Simulation summary

DFT-PBE gives ZnFeCr$_{4}$S$_{8}$ in F-43m (remark: not the ground state) a largest local magnetic moment (spin contribution) of 2.973 Bohr magnetons.
DFT-PBE gives CrN in I4/mmm (+1.2% equibiaxial strain in (001)) a largest local magnetic moment (spin contribution) of 2.415 Bohr magnetons, an energy relative to the unstrained structure of 4.773 meV atom⁻¹ and an average in-plane stress (σ$_{xx}$ + σ$_{yy}$)/2 (tensile > 0) of 7.368 GPa. Measurements on unstrained CrN (orthorhombic, Pnma) find an ordered moment of 2.4 μB (for Cr).
revTPSS predicts that MnZn4 in Im-3m (+2% uniaxial strain along [001]) (remark: not the ground state) has a largest local magnetic moment (spin contribution) of 2.926 Bohr magnetons.
DFT-PBE predicts that SrNiSi2O6 in C2/c has a largest local magnetic moment (spin contribution) of 1.624 Bohr magnetons.
DFT (LDA) gives NaLaVO$_{4}$ in I4mm (ferromagnetic order) a largest local magnetic moment (spin contribution) of 0.541 Bohr magnetons.
DFT-PBE gives ScCo$_{6}$Ge$_{6}$ in P6/mmm a largest local magnetic moment (spin contribution) of 0.000 Bohr magnetons.
DFT-PBE predicts that CoSbO$_{4}$ in I-4m2 (remark: doubtful) has a largest local magnetic moment (spin contribution) of 0.941 Bohr magnetons.
PBE+U gives BaCr2V2O8 in P1 a largest local magnetic moment (spin contribution) of 3.020 Bohr magnetons.